DFT results

formula & case & theory & result \\
\hline
gaseous [Be(NEtMe)2]2 & - & PBE0-D3(BJ) & electric dipole moment 0.01 D; HOMO energy level -5.60 eV; calculated H-L gap 5.36 eV; zero-point energy (ZPE) 1183.5 kJ mol⁻¹; S°(298 K) 672 J/(mol K); calculated harmonic wavenumber of the strongest IR absorption band 2958 1/cm \\
gaseous Zn(C5H14N2)Cl2 (C5H14N2 has SMILES CN(C)CCCN) & from the crystal with space group P21/c, 8 formula units per primitive cell & rev-vdW-DF2 & dipole moment μ 8.35 D; Zn-Cl bond length (avg.) 2.198 Å; Zn-N bond length (avg.) 2.136 Å \\
an isolated pair of neutral Ar and Cu atoms & lowest electronic state found, positive if the Cu end is positive & scalar-relativistic r2SCAN & dipole moment μ at an interatomic distance of 0.2 Å 0.74 D; dipole moment μ at an interatomic distance of 0.25 Å -4.77 D; dipole moment μ at an interatomic distance of 0.3 Å -4.49 D; dipole moment μ at an interatomic distance of 0.35 Å -4.62 D; dipole moment μ at an interatomic distance of 0.4 Å -0.57 D; dipole moment μ at an interatomic distance of 0.45 Å -3.35 D \\
gaseous Hf(C6H10NO)2(NEt2)2 (C6H10NO has SMILES CN=C(C)C=C(C)[O-]) & from the crystal with space group C2/c, 2 formula units per primitive cell, hypothetical packing copied from the Zr analogue & rev-vdW-DF2 & dipole moment μ 5.00 D; Hf-O bond length (avg.) 2.064 Å; Hf-N bond length (avg.) 2.210 Å \\
gaseous RuH4 & name: ruthenium tetrahydride & ωB97M-V without VV10//ωB97X-D3(BJ) & μ 2.65 D \\
gaseous CuCl(CO) & name: carbonylchlorocopper & ωB97M-V without VV10//ωB97X-D3(BJ) & μ 5.18 D \\
gaseous SiCl3(OPh) & name: trichloro(phenoxy)silane & ωB97M-V without VV10//ωB97X-D3(BJ) & μ 1.66 D \\
gaseous NbMe4 & name: tetramethylniobium & ωB97M-V without VV10//ωB97X-D3(BJ) & μ 0.00 D \\
Li–Tc pair (neutral atoms, isolated) & lowest electronic state found, positive if the Tc end is positive & scalar-relativistic r2SCAN & dipole moment μ at an interatomic distance of 0.35 Å 1.02 D; dipole moment μ at an interatomic distance of 0.4 Å 1.09 D; dipole moment μ at an interatomic distance of 0.45 Å 1.92 D; dipole moment μ at an interatomic distance of 0.5 Å 2.19 D; dipole moment μ at an interatomic distance of 0.6 Å 2.62 D; dipole moment μ at an interatomic distance of 0.7 Å 2.82 D \\
gaseous Ca(iPr-fmd)2 & iPr-fmd: N,N'-diisopropylformamidinato & PBE0-D3(BJ) & electric dipole moment 0.00 D; HOMO energy level -5.56 eV; calculated H-L gap 5.19 eV; zero-point energy (ZPE) 1130.7 kJ mol⁻¹; S°(298 K) 704 J/(mol K); calculated harmonic wavenumber of the strongest IR absorption band 1616 1/cm \\
gaseous WOF4 & - & PBE0-D3(BJ) & dipole moment μ 0.40 D; HOMO energy level -11.69 eV; calculated H-L gap 7.70 eV; zero-point energy (ZPE) 34.0 kJ mol⁻¹; S°(298 K) 340 J/(mol K) \\
gaseous GaMe3(NH3) & - & PBE0-D3(BJ) & electric dipole moment 4.29 D; HOMO energy level -6.73 eV; calculated H-L gap 5.96 eV; zero-point energy (ZPE) 380.7 kJ mol⁻¹; S°(298 K) 414 J/(mol K); calculated harmonic wavenumber of the strongest IR absorption band 1173 1/cm \\